Computed values

Crystal, Space group, System, Method, N(E) within ~0.2 eV of EF [states/eV per atom]
Ba2IrO4, I4/mmm, "(100)-oriented surface, 8.0 Å thick film", hybrid DFT (HSE06), 0.242
SrAu4CuGa2, R-3m, "(10-10) surface, 3.8 Å film", DFT (r2SCAN), 0.292